Simulation summary

## hafnium ditelluride [P-3m1, No. 164], freestanding sheet, 2 layers
LDA results
cleavage energy: 0.31 J/m²

## ordered In0.5Ga0.5S [R3m, No. 160], freestanding sheet, 3 layers
PBE+D3(BJ) results
cleavage energy: 0.30 J/m²

## PdTiMoS6 [Cm], sheet, 2 layers
PBE+D3(BJ) results
cleavage energy: 0.59 J/m²

## Bi2 Sb4 Se2 Te7 [Cm, No. 8], freestanding sheet, 1 layer
SevenNet-0+D3(BJ) (machine-learned potential) results
cleavage energy: 0.43 J/m²